Calculated properties

formula, system, theory, remark, vacuum level at the polarization's positive face minus that at its negative face [eV]
a free-standing (101) film of 8 cation layers cut from polar orthorhombic (Pca21) HfO2, "polar axis c, at +1.5% biaxial strain, with 1 × (OH⁻ added on the positive face and H⁺ added on the negative face) per 37 Å² cell", LDA on r²SCAN+rVV10 geometries, not checked against measurements; sensitive to the arrangement of H, 1.38
a free-standing (101) film of 8 cation layers cut from polar orthorhombic (Pca21) Hf0.5Zr0.5O2, "polar axis c, Hf and Zr in alternate planes, 1×2 cell, with 1 × (OH⁻ added on the positive face and H⁺ added on the negative face) per 74 Å² cell", LDA on r²SCAN+rVV10 geometries, not checked against measurements; sensitive to the arrangement of H, -0.60
a free-standing (011) film of 8 cation layers cut from polar orthorhombic (Pca21) ZrO2, "polar axis c, with 1 H2O taken up on each face and 1 × (H⁺ taken off on the positive face and H⁺ added on the negative face) per 38 Å² cell", r²SCAN on r²SCAN+rVV10 geometries, not checked against measurements; sensitive to the arrangement of H, 0.12